* Fm-3m PbSe(100) on I-42d AgGaSe2(101): r²SCAN+rVV10 with HSE06 band edges band offset VBM(film) − VBM(substrate) 0.743 eV, band offset CBM(film) − CBM(substrate) -0.334 eV
* MgO(100)/SrAgP(101̄4) junction, fit 2: r²SCAN+rVV10 with HSE06 band edges band offset VBM(film) − VBM(substrate) -4.06 eV, band offset CBM(film) − CBM(substrate) 1.69 eV
* trigonal La₂O₃(0001)/BAs(111)B junction: r²SCAN+rVV10 with HSE06 band edges band offset VBM(film) − VBM(substrate) -2.96 eV, band offset CBM(film) − CBM(substrate) 0.563 eV
* DyNiSb(110)/Si(110) junction: r²SCAN+rVV10 with HSE06 band edges (remark: 4f levels left out) band offset VBM(film) − VBM(substrate) 0.291 eV, band offset CBM(film) − CBM(substrate) -0.393 eV
* R-3 ZnPdF6(01-12) on Pnma TaVO5(100): r²SCAN+rVV10 with HSE06 band edges band offset VBM(film) − VBM(substrate) -1.49 eV, band offset CBM(film) − CBM(substrate) -1.08 eV
* InSiTe₃(0001)/SnF₃(111) junction: r²SCAN+rVV10 with HSE06 band edges band offset VBM(film) − VBM(substrate) 1.76 eV, band offset CBM(film) − CBM(substrate) -1.34 eV
* R-3c PrAlO3(0001) on R-3c Al2O3(01-12): r²SCAN+rVV10 with HSE06 band edges (remark: 4f levels left out) band offset VBM(film) − VBM(substrate) -0.969 eV, band offset CBM(film) − CBM(substrate) -3.72 eV
* MgSb₂O₆(001)/trigonal SiO₂(101̄1) junction, fit 3: r²SCAN+rVV10 with HSE06 band edges band offset VBM(film) − VBM(substrate) 0.971 eV, band offset CBM(film) − CBM(substrate) -3.62 eV
* Cu₂ZnGeTe₄(001)/LiF(100) junction: r²SCAN+rVV10 with HSE06 band edges band offset VBM(film) − VBM(substrate) 4.78 eV, band offset CBM(film) − CBM(substrate) -6.68 eV
* BaTe(100)/CaCrO₄(101) junction: r²SCAN+rVV10 with HSE06 band edges band offset VBM(film) − VBM(substrate) 3.35 eV, band offset CBM(film) − CBM(substrate) 1.83 eV
* P4/nbm BaAl2Te4(100) on I-42d CuInSe2(101): r²SCAN+rVV10 with HSE06 band edges band offset VBM(film) − VBM(substrate) -0.591 eV, band offset CBM(film) − CBM(substrate) 0.679 eV
* CdBr₂(0001) [4H polytype]/hexagonal MoTe₂(0001) junction, fit 2: r²SCAN+rVV10 with HSE06 band edges band offset VBM(film) − VBM(substrate) -2.72 eV, band offset CBM(film) − CBM(substrate) -0.0436 eV